DFT results

Crystal & System & Functional & Shortest C-Cu distance from the solute [Å] & Atoms-in-molecules (AIM) charge of the C solute atom [e] & V_Voronoi of the C solute [Å3] \\
\hline
C at the Cu Σ11 (113) symmetric tilt GB with [1-10] tilt axis (fcc) & most stable solute configuration, Γ = 1/0.85 atoms/nm² & DFT-r2SCAN & 1.98 & -1.03 & 7.5 \\